Calculated properties

PBEsol run on Be4CoAl in F-43m finished: Δn (n_e − n_o) = 0.000